Simulation summary

CrLaCl5F (I4mm)
functional: DFT-PBEsol
remark: doubtful: the cell and its end members may not have kept one structure
formation energy referenced to the Fm-3m phases of LaCrF6 and LaCrCl6: 6.903 meV atom⁻¹